With DFT (r2SCAN), we obtain for Hf diffusion in bulk Cu (remark: this method missed its lab check) a migration barrier of the pair of substitutional Hf and a vacancy on Cu sites of 0.69 eV.
Calculations on Hf diffusion along the Cu(111)/Ti-terminated TiN(111) coincidence interface (domain-matched at 4:3 surface unit cells, 30° twist, TiN carrying strains of -2.4% and -2.4%) with DFT (PBEsol) (remark: the same calculation in r2SCAN missed its lab check; an idealized interface) yield a migration barrier of the pair of substitutional Hf and a vacancy on Cu sites (along [-101]) of 0.81 eV and a migration barrier of the pair of substitutional Hf and a vacancy on Cu sites (along [1-21]) of 0.81 eV.